DFT results

r²SCAN run on CuTi16Sn3O40 (P1, no. 1) finished: maximum on-site magnetic moment = 1.02 μB, volume magnetization μ0M = 0.00 T, abs((N_↑ − N_↓)/(N_↑ + N_↓)) at EF = 0.00 %, magnetic energy difference ΔE = E_other − EFM (lowest-energy other order) = -11 meV per magnetic atom
HSEsol run on Ca8Y7Bi8ZrSe32 (C2/m) (remark: with spin-orbit coupling) finished: formation energy with respect to competing phases = 51 meV per atom
DFT-LDA run on ZrOs (Pm-3m, no. 221), (210) facet finished: E_surf = 2.95 J/m2
r²SCAN run on MnFeB (C2/m, no. 12) finished: minimum anti-site pair energy = 0.29 eV
r²SCAN run on AgMnF5 (C2/c, no. 15) finished: elongation of the Wulff shape = 1.04, flatness of the Wulff construction = 1.06, fraction of the Wulff shape covered by the predominant {hkl} family = 29 %, surface energy weighted by Wulff facet area fractions = 0.306 J/m2, formation energy of a 5 nm nanoparticle = -2.223 eV/atom
r2SCAN+D4 run on Ge2S (Cmcm, no. 63) finished: energy barrier for interlayer sliding = 5.09 meV/Å^2, interlayer slip barrier (harder-to-shear interface if there are two) = 5.09 meV/Å^2
an optimally tuned hybrid run on CaBeO2 (I-42d) finished: theoretical E_gap = 7.98 eV
HSE06, as a correction to r2SCAN+rVV10 run on Mg2HgTe3 (Cmc21, no. 36), (100) facet finished: HSE06 ionization potential = 6.01 eV, hybrid-functional (HSE06) electron affinity at the most stable facet = 3.82 eV
r2SCAN+rVV10 run on HgIn6Te4 (P-1, no. 2) finished: bulk modulus K = 36 GPa
r²SCAN run on Hf2ZrAlN (Cmcm, no. 63), (130) facet (remark: on (130), next to Hf) finished: activation barrier Ea for H2O(ads) dissociation calculated with the r2SCAN functional = 0.35 eV, r2SCAN saddle-point energy for H2O dissociation = -0.655 eV
r²SCAN run on Tb2Ni2In (Cmmm) finished: shear modulus G = 38 GPa, Young's modulus = 99 GPa
r2SCAN+rVV10 run on Nb5Se2 (I4/mmm, no. 139), (001) facet finished: vacuum work function = 4.14 eV
r²SCAN run on BiCuPdSe3 (P212121) finished: shear modulus G = 18 GPa, Young's modulus = 48 GPa
r²SCAN run on MoAl4 (Cm, no. 8) finished: crystal density = 4.29 g cm⁻³, formation energy with respect to competing phases = 45 meV per atom, cohesion energy = 4.26 eV/atom, DOS at the Fermi level = 0.37 per eV per atom [experiment: density 4.287 g/cm³ (X-ray)]
an optimally tuned hybrid (PBE-based) run on ScAlO3 perovskite (Pnma) finished: theoretical difference between the minimum direct gap and the fundamental gap with the optimally tuned hybrid functional = 0.17 eV, optimally tuned αSR = 30.3 %, spread of the WF selected for tuning = 0.99 Å²
HSEsol run on HgCd3O4 (Pmn21) finished: ΔEf = -0.82 eV/atom